Simulation summary

| Formula | Symmetry | Functional | Remark | Enthalpy of formation [eV per atom] |
|---|---|---|---|---|
| Ti2V2GeSi | #99 | hybrid DFT (HSE06) | - | -0.7 |
| Bi4As2Se3 | #164 | rVV10 | - | -0.2 |
| YHfCu4 | P4/mmm | mBEEF | doubtful: it includes the strain energy of another functional's geometry | -0.2 |
| PtPdAgGa | #99 | DFT-LDA | - | -0.4 |
| Cu2TiTe3 | #44 | DFT (PBEsol) | - | -0.2 |
| Mg4IrPdIn2 | #187 | DFT (PBEsol) | - | -0.4 |
| LaGe2Al2 | I4/mmm | SCAN | doubtful: it includes the strain energy of another functional's geometry | -0.5 |
| TiNbWAg | #47 | MACE-MPA-0 (machine-learned potential) | - | 0.2 |
| SrNb2O6 | Pbam | hybrid DFT (HSE06) | - | -2.9 |
| AgGaSn | #69 | PET-OMat-S (machine-learned potential) | - | 0.0 |
| TiMoSSe3 | P3m1 | BEEF-vdW | - | -0.9 |
| CaZn2SO6 | #148 | DFT (r2SCAN) | - | -1.7 |
| Rh6Al2B | Fm-3m | rev-vdW-DF2 | doubtful: it includes the strain energy of another functional's geometry | -0.5 |
| Na2MgHgF6 | #146 | SCAN+rVV10 | - | -2.8 |
| TiTa2NbC4 | #25 | MACE-MPA-0 (machine-learned potential) | - | -0.7 |
| Hg2SeS | #65 | mBEEF | - | -0.2 |